compound	symmetry	case	measured	theory	result
Nb4CN2	I4/mmm	-	-	SevenNet-0 (machine-learned potential)	elastic constant C44 57.98 GPa
RbTe2Se6	R-3m	-	-	rev-vdW-DF2	volume 35.6 Å³/atom
indium aluminum oxide (InAlO3)	P6_3/mmc	-1.5% biaxial strain in the (0001) plane	-	PET-OMAD-S (machine-learned potential)	volume 10.7 Å³/atom
magnesite (magnesium carbonate)	-	-	Debye temperature 746.8 K (single crystal, 298 K, from elastic constants, Hill average from single-crystal elastic constants, ultrasonic pulse)	PBEsol	elastic Debye temperature 734.9 K